Computed values

| Formula | Symmetry | System | Functional | Remark | Result |
|---|---|---|---|---|---|
| zinc-blende GeSi | - | substitutional Cr impurity at the Ge site (Cr_Ge), ordered structure, charge state -1, 3 unpaired electrons, free-carrier scattering neglected | PBEsol (partly with r2SCAN force constants) + T-matrix and Boltzmann transport | the same calculation in r2SCAN missed its lab check on dopants that give free carriers; leaves out scattering by the defect's spin or reorientation; rough, as its electronic state depends on the k-points; the real, disordered material conducts heat much less well | κ_ph (T = 300 K, n_def = 1 × 10¹⁷ cm⁻³) 106 W/mK; phonon thermal conductivity at 300 K and a defect density of 1 × 10¹⁸ cm⁻³ 94.5 W/mK; k_L (300 K, defect conc. 1e19 cm⁻³) 62.3 W/mK; κ_ph (T = 300 K, N_def = 1 × 10²⁰ cm⁻³) 23.8 W/mK; k_L (300 K, defect conc. 1e21 cm⁻³) 6.59 W/mK |
| wurtzite GaN | P63mc | Li on Ga's site, neutral, 2 unpaired electrons, averaged over directions | HSE06 (partly with r2SCAN force constants) + T-matrix and Boltzmann transport | the same calculation in r2SCAN missed its lab check; leaves out scattering by the defect's spin or reorientation; the change in the bonds probably reaches beyond the atoms calculated; from a small supercell, whose images affect the defect strongly; rough, as its distortion may be an artifact of one k-point | κ_ph (T = 300 K, n_def = 1 × 10¹⁷ cm⁻³) 238 W/mK; phonon thermal conductivity at 300 K and a defect density of 1 × 10¹⁸ cm⁻³ 232 W/mK; k_L (300 K, defect conc. 1e19 cm⁻³) 190 W/mK; κ_ph (T = 300 K, N_def = 1 × 10²⁰ cm⁻³) 90.3 W/mK |
| 4H-silicon carbide | - | substitutional Ag impurity at the Si site (Ag_Si), 4H, Si(h) site, charge state -1, 2 unpaired electrons, free-carrier scattering neglected, defect concentration 1×10²⁰ cm⁻³, directionally averaged | PBEsol (partly with r2SCAN force constants) + T-matrix and Boltzmann transport | the same calculation in r2SCAN missed its lab check on dopants that give free carriers; the defect's scattering is probably a little low; leaves out scattering by the defect's spin or reorientation; may not be converged in the phonon mesh; rough, as its electronic state depends on the k-points; the force constants are rough; sensitive to a small gap between the defect's levels | lattice contribution to thermal conductivity at 300 K including boundary scattering with L_b = 20 nm 21.2 W/mK; lattice contribution to thermal conductivity at 300 K including boundary scattering with L_b = 100 nm 38.3 W/mK; lattice contribution to thermal conductivity at 300 K including boundary scattering with L_b = 1000 nm 56.0 W/mK |
| indium gallium zinc oxide | R3m, No. 160 | substitutional Mn impurity at the In site (Mn_In), orientationally averaged, ordered configuration, 1×10²⁰ cm⁻³ defects in the +1 charge state with 3 unpaired electrons each, without scattering by free carriers | HSE06 (partly with r2SCAN force constants) + T-matrix and Boltzmann transport | the same calculation in r2SCAN missed its lab check on dopants that give free carriers; the defect's scattering is probably a little low; leaves out scattering by the defect's spin or reorientation; the change in the bonds probably reaches beyond the atoms calculated; the real, disordered material conducts heat much less well | lattice contribution to thermal conductivity at 300 K including boundary scattering with L_b = 20 nm 5.33 W/mK; lattice contribution to thermal conductivity at 300 K including boundary scattering with L_b = 100 nm 9.33 W/mK; lattice contribution to thermal conductivity at 300 K including boundary scattering with L_b = 1000 nm 15.6 W/mK |
| α-aluminum oxide | R-3c, No. 167 | substitutional vanadium impurity at the Al site, 1×10²⁰ cm⁻³ of defects in the +2 charge state, neglecting phonon-carrier scattering | HSE06 (partly with r2SCAN force constants) + T-matrix and Boltzmann transport | the same calculation in r2SCAN missed its lab check on dopants that give free carriers; the defect's scattering is probably a little low | κ_lat perpendicular to c at 300 K 30.2 W/mK; lattice thermal conductivity along the c axis at 300 K 31.7 W/mK |
| cubic diamond (carbon) | - | interstitial F atom (F_i), charge state -1, free-carrier scattering neglected | r2SCAN + T-matrix and Boltzmann transport | this method missed its lab check on dopants that give free carriers; may not be converged in the phonon mesh; rough, as an atom is too loosely held to be harmonic | κ_ph (T = 300 K, n_def = 1 × 10¹⁷ cm⁻³) 2330 W/mK; phonon thermal conductivity at 300 K and a defect density of 1 × 10¹⁸ cm⁻³ 2240 W/mK; k_L (300 K, defect conc. 1e19 cm⁻³) 1780 W/mK; κ_ph (T = 300 K, N_def = 1 × 10²⁰ cm⁻³) 878 W/mK; k_L (300 K, defect conc. 1e21 cm⁻³) 267 W/mK |
| wurtzite zinc(II) oxide | P63mc, No. 186 | substitutional Cr impurity at the Zn site (Cr_Zn), orientation-averaged, defect charge +2, spin moment 2 μ_B, neglecting scattering by free electrons and holes | r2SCAN + T-matrix and Boltzmann transport | this method missed its lab check on dopants that give free carriers; the defect's scattering is probably a little low; leaves out scattering by the defect's spin or reorientation | κ_ph (T = 300 K, n_def = 1 × 10¹⁷ cm⁻³) 48.1 W/mK; phonon thermal conductivity at 300 K and a defect density of 1 × 10¹⁸ cm⁻³ 47.9 W/mK; k_L (300 K, defect conc. 1e19 cm⁻³) 46.3 W/mK; κ_ph (T = 300 K, N_def = 1 × 10²⁰ cm⁻³) 36.4 W/mK; k_L (300 K, defect conc. 1e21 cm⁻³) 17.4 W/mK |
| m-hafnia | - | substitutional B impurity at the Hf site (B_Hf), charge state +3, off-site B (interstitial–vacancy-like), free-carrier scattering neglected, directionally averaged | r2SCAN + T-matrix and Boltzmann transport | this method missed its lab check on dopants that give free carriers; the defect's scattering is probably a little low; the host's anharmonic force constants fit less well than usual | κ_ph (T = 300 K, n_def = 1 × 10¹⁷ cm⁻³) 13.0 W/mK; phonon thermal conductivity at 300 K and a defect density of 1 × 10¹⁸ cm⁻³ 13.0 W/mK; k_L (300 K, defect conc. 1e19 cm⁻³) 12.3 W/mK; κ_ph (T = 300 K, N_def = 1 × 10²⁰ cm⁻³) 9.05 W/mK; k_L (300 K, defect conc. 1e21 cm⁻³) 4.07 W/mK |
| bixbyite indium(III) oxide | Ia-3, No. 206 | substitutional As impurity at the O site (As_O), relaxed off-site As, interstitial–vacancy-like configuration, defect charge +3, excluding scattering by free electrons and holes | r2SCAN + T-matrix and Boltzmann transport | this method missed its lab check on dopants that give free carriers; the defect's scattering is probably a little low; rough, as it's largely extrapolated to long waves | k_L (300 K, defect conc. 1e21 cm⁻³) 3.45 W/mK |
| α-gallium(III) oxide | - | substitutional As impurity at the O site (As_O), 1E20 defects/cm3 of charge +5, As shifted off its lattice site (interstitial-like, adjacent vacancy), no phonon scattering by carriers, direction-averaged | PBEsol (partly with r2SCAN force constants) + T-matrix and Boltzmann transport | the same calculation in r2SCAN missed its lab check on dopants that give free carriers; the defect's scattering is probably a little low | lattice contribution to thermal conductivity at 300 K including boundary scattering with L_b = 20 nm 4.13 W/mK; lattice contribution to thermal conductivity at 300 K including boundary scattering with L_b = 100 nm 5.33 W/mK; lattice contribution to thermal conductivity at 300 K including boundary scattering with L_b = 1000 nm 6.90 W/mK |
| zinc-blende indium(III) arsenide | F-43m, No. 216 | substitutional Mo impurity at the In site (Mo_In), charge state +1, 2 unpaired electrons, free-carrier scattering neglected, defect concentration 1 × 10²⁰ cm⁻³ | r2SCAN + T-matrix and Boltzmann transport | this method missed its lab check on dopants that give free carriers; the defect's scattering is probably a little low; leaves out scattering by the defect's spin or reorientation; the host's gap nearly or wholly closes in this functional | lattice thermal conductivity κ_L at 300 K including only the force-constant perturbation of the defect 18.8 W/mK |
| diamond-cubic Ge | Fd-3m | Mn on Ge's site, neutral, 3 unpaired electrons, 1e20 defects/cm³ | HSE06 (partly with r2SCAN force constants) + T-matrix and Boltzmann transport | the same calculation in r2SCAN missed its lab check; leaves out scattering by the defect's spin or reorientation; from a small supercell, whose images affect the defect strongly | lattice contribution to thermal conductivity at 300 K including boundary scattering with L_b = 20 nm 6.39 W/mK; lattice contribution to thermal conductivity at 300 K including boundary scattering with L_b = 100 nm 11.4 W/mK; lattice contribution to thermal conductivity at 300 K including boundary scattering with L_b = 1000 nm 17.5 W/mK |